Task: estimate the r2SCAN result for TaNbN2 in Pmma (3 + 3 superlattice).
Answer: mean distance from Ta to its 6 nearest neighbours 2.202 Å

Task: estimate the r2SCAN result for TaNb2In in P2/c (2 + 2 superlattice).
Answer: mean distance from Ta to its 6 nearest neighbours 2.992 Å and mean distance from In to its 6 nearest neighbours 3.051 Å

Task: estimate the r2SCAN+D3(BJ) result for SSeTa in Cm.
Answer: mean distance from Ta to its 6 nearest neighbours 2.527 Å